DFT results

MnGaGe (space group P4/nmm), Re substituting for Ga, 1 in 8
functional: DFT (r2SCAN)
ΔE<sub>sub</sub>: 0.91 eV

Hg<sub>2</sub>Zn<sub>5</sub>Se<sub>2</sub>Te<sub>5</sub> (space group P1), neutral Zn monovacancy (site 5 of 5), 28-atom host supercell, chemical potentials taken from the elemental phases
functional: DFT (r2SCAN)
ΔE<sub>f</sub>: 2.55 eV

La<sub>2</sub>FeAlO<sub>6</sub> (space group C2/m), Al-site Zn, 1-in-4 replacement
functional: hybrid DFT (HSE06)
remark: not the ground state; doubtful: it includes the strain energy of another functional's geometry
ΔE<sub>sub</sub>: 6.19 eV

Sb<sub>6</sub>S<sub>3</sub>Se<sub>2</sub>Te<sub>4</sub> (space group Cm)
functional: HSE06+D3
average layer-to-layer distance: 10.00 Å